Computed values

We ran GFN1-xTB (tight binding) on AlGa<sub>3</sub>P<sub>4</sub> [P-43m, cubic] and found that its lowest q = 0 optical phonon frequency ν<sub>opt</sub> (minus sign if imaginary) is 90.58 1/cm.
When wurtzite BN (+1.5% equibiaxial strain in (0001), other strain components zero) is calculated with PBE+D3(BJ), the lowest q = 0 optical phonon frequency ν<sub>opt</sub> (minus sign if imaginary) is 470.9 1/cm and the average ε<sub>∞</sub> is 4.631. Experimentally, unstrained BN (cubic) has an electronic permittivity of 4.5 (polycrystal, 298 K, hot-pressed compact of crystallites, infrared reflectivity oscillator analysis).